First-principles data

Task: estimate the PBE+D3(BJ) result for a 2D sheet of Hf2Te3S3 (space group #6) (2 layers thick) (remark: doubtful).
Answer: cleavage energy 0.34 J/m²

Q: What does PBE+D3(BJ) give for a 2D sheet of FeS (space group #129) (5 layers thick) (remark: doubtful)?
A: The cleavage energy is 0.55 J/m².

Q: What does PBE+D3 give for a 2D sheet of CdBrI (space group #156) (4 layers thick)?
A: The cleavage energy is 0.22 J/m².

Task: estimate the optB88-vdW result for a 2D sheet of NbS2Cl2 (space group #12) (1L nanosheet).
Answer: cleavage energy 0.38 J/m²

Q: What does PBE+D3(BJ) give for a 2D sheet of Ga4TeSe3 (space group #10) (2 layers thick)?
A: The cleavage energy is 0.29 J/m².

Task: estimate the PBE+D3(BJ) result for a sheet of 2H-TaS2 (space group P63/mmc) (5 layers).
Answer: cleavage energy 0.55 J/m²

Task: estimate the PBE+D3(BJ) result for a 2D sheet of 1T'-MoTe2 (2 layers thick).
Answer: cleavage energy 0.62 J/m²

Task: estimate the MACE-MPA-0+D3(BJ) (machine-learned potential) result for a 2D sheet of beta-PbO (space group #57) (2 layers thick).
Answer: cleavage energy 0.47 J/m²